Computed values

Task: estimate the r²SCAN+rVV10 result for the reaction C2H5O* + H2 → EtOH + H* at a full inhibitor layer of ethanol (bound by EtOH + OH* → C2H5O* + H2O; 4.5 per nm²) on hydroxylated m-ZrO2(-111) with 4.5 × 10¹⁴ bridging OH/cm² (simulation cell cross-section 1.33 nm²).
Answer: length of the new H-Zr bond in the product 2.11 Å